First-principles data

* UO$_{2}$F$_{2}$, substitutional selenium on the fluorine site in a sheet, 1/14 substitution: PBEsol (remark: doubtful: the result may have an error that comes from the set-up or the analysis) electron affinity (EA) 7.59 eV
* LaAuO [P4/nmm], (101) facet, 14.1 Å thick: HSE12s electron affinity (EA) 3.45 eV
* GeSiS$_{3}$ [P2$_{1}$/c], two-dimensional crystal, 2 layers thick: r2SCAN+rVV10 electron affinity (EA) 3.55 eV
* Rb$_{2}$CdSnCl$_{6}$ [R$\bar{3}$], (10$\bar{1}$0) facet, 6.6 Å thick: rVV10 electron affinity (EA) 3.37 eV
* Pb$_{2}$HgO$_{2}$Cl$_{2}$ [C2/m], (010) facet, 9.7 Å thick: PBEsol electron affinity (EA) 3.23 eV
* MgCd$_{2}$STe$_{2}$ [Cm], (010) facet, 6.6 Å thick: HISS+SOC electron affinity (EA) 3.30 eV
* CdSbO$_{2}$Cl [P2$_{1}$/m], (110) facet, 9.9 Å thick: SG4 electron affinity (EA) 3.73 eV
* Li$_{4}$UO$_{5}$ [I4/m], (110) facet, 14.2 Å thick: HSE06 electron affinity (EA) 2.38 eV
* SnPt$_{2}$S$_{2}$Se$_{4}$ [C2/m], two-dimensional crystal, layer count 1: r2SCAN+D3(BJ) electron affinity (EA) 4.52 eV
* BaZnOS [Pca2$_{1}$], (100) facet, 6.2 Å thick: r²SCAN electron affinity (EA) 1.61 eV
* GeP [P-3m1], sheet, 1 layer: rev-vdW-DF2 electron affinity (EA) 4.70 eV
* CaPb4S5 [Immm], (100) surface, 8.3 Å film: r²SCAN electron affinity (EA) 2.73 eV
* ordered Zr$_{0.5}$Ti$_{0.5}$AsTe [Imm2], (100) facet, 3.6 Å thick: HSE06 electron affinity (EA) 4.29 eV
* Ca2AuN [Cmcm], (110) surface, 10.3 Å film: r²SCAN electron affinity (EA) 2.38 eV
* CaAl$_{2}$Se$_{4}$ [I422], (100) facet, 7.4 Å thick: mTASK electron affinity (EA) 1.56 eV
* Bi2OS2 [C2/m], sheet, 1 layer: LDA electron affinity (EA) 3.66 eV
* hexagonal YH3O3 [P63/m], (0001) surface, 3.5 Å film: HSE12s electron affinity (EA) 1.07 eV
* Hf$_{3}$S$_{2}$SeTe$_{3}$, two-dimensional crystal: r2SCAN+D3(BJ) electron affinity (EA) 4.66 eV
* YAgS2 [C2], (100) surface, 13.3 Å film: TASK electron affinity (EA) 3.64 eV
* ordered InP$_{0.4}$As$_{0.6}$ [C2], (100) facet, 14.2 Å thick: r²SCAN electron affinity (EA) 3.78 eV
* Sr$_{2}$HgAsSb [Cmc2$_{1}$], (010) facet, 16.7 Å thick: BLYP+D3 electron affinity (EA) 1.56 eV
* Al2SSe2 [Imm2], (110) surface, 10.8 Å film: r²SCAN electron affinity (EA) 3.87 eV
* Ag$_{2}$Cu$_{3}$F$_{8}$ [C2/m], (110) facet, 10.2 Å thick: r2SCAN+rVV10 electron affinity (EA) 5.55 eV
* pyrite-type PbO2 [Pa-3], (110) surface, 7.6 Å film: HSE06 electron affinity (EA) 7.04 eV